NaI4Br5 (I-4) / PBE / magnetic moment per atom: 0.00 μB/atom
Th3Ni2CuIn3 (P-62m) / r2SCAN / magnetic moment per atom: 0.00 μB/atom